- SrZnHgAl2 [Cmcm]: PET-OMAD-S (machine-learned potential) polycrystalline shear wave velocity 2.170 km s⁻¹, Debye temperature derived from elastic moduli 259.5 K
- LuCN2F [Cmcm]: LDA polycrystalline shear wave velocity 2.959 km s⁻¹, Debye temperature derived from elastic moduli 446.6 K
- Ni5PtB6 [Cm]: PET-OMat-S (machine-learned potential) polycrystalline shear wave velocity 2.607 km s⁻¹, Debye temperature derived from elastic moduli 414.9 K
- Mg₄InGaBi₂N₈ [Pm, #6]: GGA-PBEsol polycrystalline shear wave velocity 3.060 km s⁻¹, Debye temperature derived from elastic moduli 421.6 K
- Sr₂SnS₃Se [Ama2, #40]: GGA-PBEsol polycrystalline shear wave velocity 1.856 km s⁻¹, Debye temperature derived from elastic moduli 205.5 K
- Ba₂Ca₈ZnCd [I4/mmm, #139]: MACE-MPA-0 (machine-learned potential) polycrystalline shear wave velocity 1.921 km s⁻¹, Debye temperature derived from elastic moduli 185.7 K
- yttrium(III) selenide [C2/m, #12]: GGA-PBEsol polycrystalline shear wave velocity 2.409 km s⁻¹, Debye temperature derived from elastic moduli 262.5 K
- Cs₃KH₄S₄ [R3m, #160]: GGA-PBEsol polycrystalline shear wave velocity 1.095 km s⁻¹, Debye temperature derived from elastic moduli 120.9 K
- MgCdAl₄O₈ [F4̄3m, #216]: MACE-MPA-0 (machine-learned potential) polycrystalline shear wave velocity 4.161 km s⁻¹, Debye temperature derived from elastic moduli 637.3 K
- SrCaSn2O6 [Amm2]: GGA-PBEsol polycrystalline shear wave velocity 3.433 km s⁻¹, Debye temperature derived from elastic moduli 488.5 K
- beryllium telluride [P4₂/mnm, #136]: r²SCAN polycrystalline shear wave velocity 2.334 km s⁻¹, Debye temperature derived from elastic moduli 269.6 K
- CoNi₂Cu₃Zn₃Al₃ [Cmm2, #35]: SevenNet-0 (machine-learned potential) polycrystalline shear wave velocity 1.895 km s⁻¹, Debye temperature derived from elastic moduli 274.1 K
- InGa4P5 [I-4]: GGA-PBEsol polycrystalline shear wave velocity 3.324 km s⁻¹, Debye temperature derived from elastic moduli 397.9 K
- NiRhSi₄ [P4/mmm, #123]: PET-OMAD-S (machine-learned potential) polycrystalline shear wave velocity 3.157 km s⁻¹, Debye temperature derived from elastic moduli 439.2 K
- LaCuPt₂Zn₂ [Cccm, #66]: GGA-PBEsol polycrystalline shear wave velocity 2.309 km s⁻¹, Debye temperature derived from elastic moduli 298.6 K
- CsKCd₂SPo₂ [Cm, #8]: LDA polycrystalline shear wave velocity 1.161 km s⁻¹, Debye temperature derived from elastic moduli 119.0 K